Simulation summary

## silicon nitride wet-etch step in which aqueous H3O⁺ breaks the Si-N bond of the model cluster Si(NHSiH3)(OH)2-NHSiH3 by acid hydrolysis, 3 additional explicit water molecules, 1 M etchant, associative pathway, not the lowest path found
LC-ωPBE-D3(BJ)/SMD//B3LYP-D4 results
remark: this method missed its lab check; ωB97M-V's Si-N barriers are far below those from measured etch rates
Δ‡G at 25 °C (greatest increase from the reactants or any preceding local minimum): 50.6 kJ/mol

## vapor-phase elimination of atomic Cl from IrFCl3 to give IrFCl2
B2GP-PLYP-D3(BJ)//ωB97X-D3(BJ) results
remark: not checked against measurements
BDE at 0 K: 2.43 eV

## Si(100)-(2×1), with one OH and one H on each dimer, and every OH on the same side of the row, reaction Si-H* + SiMe3(NMe2) → Si-SiMe3* + HNMe2 (SiMe3(NMe2) = (dimethylamino)trimethylsilane), 1.18 nm² cell, gas at 10 Pa
transition-state theory on HSE06-D3(BJ)//r²SCAN+rVV10 results
remark: r2SCAN+rVV10 missed its lab check on sticking probabilities; with estimated vibrations
log10 of the net rate per site in s⁻¹ at 150 °C, ignoring competing reactions: -10.6
log10 of the net rate per site in s⁻¹ at 250 °C, ignoring competing reactions: -9.0
log10 of the net rate per site in s⁻¹ at 350 °C, ignoring competing reactions: -7.9
log10 of the net rate per site in s⁻¹ at 450 °C, ignoring competing reactions: -7.2

## gaseous MoCp(OMe), name: (cyclopentadienyl)(methoxo)molybdenum
binary-encounter-Bethe (BEB) theory on Hartree-Fock orbitals with an ωB97M-V threshold results
remark: not checked against measurements; Hartree-Fock's electronic state may differ from DFT's
peak electron-impact TICS: 20.8 Å²
electron energy at the ionization cross section maximum: 74 eV